First-principles data

According to HSE06 on r2SCAN geometries, an O atom (of a hydroxyl; neighbours Ga at 2.09 Å (which has 5 O), In at 2.23 Å (5 O), In at 2.35 Å (6 O); H at 1.007 Å; 1.01 Å from the defect) at interstitial H (charge +1; as a hydroxyl; nearest metals Ga at 2.3 Å, In at 2.4 Å, In at 2.6 Å, Ga at 2.7 Å and In at 2.9 Å) in amorphous In-Ga oxide (In:Ga = 1:2) (remark: such values missed their lab check; a learned potential made the glass; the sign means little, as η is near 1) has a ¹⁷O QCC (C_Q) of -2.97 MHz and an EFG tensor asymmetry of 0.98.
According to optB88-vdW//rev-vdW-DF2, AlCl2I* dissociation to AlClI* + Cl* on the (110) face of Al-terminated D0₂₃ (ZrAl3-type) ZrAl3 (remark: this method puts whole depositions too far uphill) has a ΔE of reaction with adsorbates at infinite separation of -0.05 eV.
According to HSE06 ΔSCF on r2SCAN+rVV10 geometries, a C atom (in C2H5; bonded to 3 H and C) of reacted AlEt3 (split into C4H10Al (on Al and N) and C2H5 (on Al)) on clean (10$\bar{1}$0)-oriented AlN surface (coverage 1.08 per nm²) (remark: its lab check passed, but had no case like this; other products may be lower) has a C 1s binding energy (referenced to the vacuum level of the adsorbate-free surface, calibrated to one measured line) of 289.63 eV.
At the r2SCAN + T-matrix and Boltzmann transport level, substitutional S on the O site in alpha-Ga$_{2}$O$_{3}$ (neutral, 1e20 defects/cm³) (remark: this method missed its lab check) shows an average phonon-defect scattering rate at 1.5 THz due to the mass difference only of 0.012 ns⁻¹, an average phonon-defect scattering rate at 2 THz due to the mass difference only of 0.037 ns⁻¹, an average phonon-defect scattering rate at 3 THz due to the mass difference only of 0.18 ns⁻¹, an average phonon-defect scattering rate at 4 THz due to the mass difference only of 0.49 ns⁻¹, an average phonon-defect scattering rate at 6 THz due to the mass difference only of 0.55 ns⁻¹ and an average phonon-defect scattering rate at 8 THz due to the mass difference only of 12 ns⁻¹.
According to ωB97M-V/SMD//B3LYP-D4 with 12 explicit outer waters, the aqueous equilibrium [Hf(C2O4)(H2O)6]²⁺ ⇌ [Hf(C2O4)(OH)(H2O)4]⁺ + H2O + H⁺ (ligand, in any protonation state: oxalate) (remark: this method missed its lab check; the method's mean absolute error on like measurements is 1.6 log units) has a pK_a at 25 °C of -0.3 and a standard molar Gibbs energy of reaction at 25 °C of -1.4 kJ/mol.
At the binary-encounter-Bethe (BEB) theory on G0W0 levels//ωB97X-D3(BJ) level, gaseous SiHBrI2 (name: bromodiiodosilane) (remark: not checked against measurements) shows a total electron ionization cross section at 10 eV of 0.0232 Å², a total electron ionization cross section at 12 eV of 1.55 Å², a total electron ionization cross section at 15 eV of 4.96 Å², a total electron ionization cross section at 20 eV of 9.83 Å², a total electron ionization cross section at 30 eV of 15.5 Å² and a total electron ionization cross section at 50 eV of 18.6 Å².
At the LAK on r2SCAN geometries level, an O atom (bonded to 3 Ga at 1.80 to 2.03 Å) in amorphous indium gallium zinc oxide with an atomic ratio of In:Ga:Zn = 1:4:1 (defect-free, quenched sample 6) (remark: such values missed their lab check; a learned potential made the glass) shows a ¹⁷O QCC (C_Q) of 4.50 MHz.
According to rev-vdW-DF2, the reaction CuI* + H* → Cu* + HI* on Al/Cu-terminated θ-CuAl2(101) (remark: this method missed its lab check; only an estimate, as no saddle converged) has an activation energy relative to the separately adsorbed reactants of 1.67 eV.